Calculated properties

r²SCAN ΔSCF predicts that As on Si's site next to a vacancy of O in alpha-quartz SiO2 [P3221] (charge -1, atom: As with 3 O at 1.82 to 2.06 Å and 1 Si at 2.60 Å, part of the defect) (remark: such values missed their lab check) has an As 3d core-level binding energy shift relative to substitutional As on the Si site in charge state +1 of -5.20 eV, an initial-state As 3d binding-energy shift with respect to the As_Si defect with charge +1 of -5.22 eV and a final-state component of the As 3d CLS (vs. As_Si with q = +1) of 0.02 eV.

HSE06 hybrid DFT gives interstitial H near the interface of SiO2 on the polar faces of 4H-SiC (7.0 Å into the 4H-SiC from interface 2, the C face, (000-1), of 4H-SiC against SiO2, bonded to 1 C + 1 Si at charge +1, bonded to 4 Si at charge -1) (remark: one site in one model; a metastable level; this method missed its lab check) a thermodynamic charge-state transition energy (0/-1) measured from the valence band top of amorphous SiO₂ of 3.56 eV and an energy from the 0/-1 transition level up to the amorphous SiO₂ CBM of 3.91 eV.

ωB97M-V//r²SCAN+rVV10 gives the reaction Hf* + 4 F* + 4 Hacac(g) → Hf vacancy + Hf(acac)4(g) + 4 HF(g) at a top Hf atom (originally bonded to 6 F) on amorphous HfF4 (1.39 nm² cell) (remark: r2SCAN+rVV10 missed its lab check on which materials etch; one site of one small amorphous model) an overall reaction energy per atom removed of 2.61 eV.

RPBE//rev-vdW-DF2 predicts that Si(CH₃)₃(N(CH₃)₂)* → Si(CH₃)₃* + N(CH₃)₂* on the W(110) surface (remark: only an estimate, as no saddle converged) has a transition-state energy referenced to the vapour-phase reactant of 1.49 eV.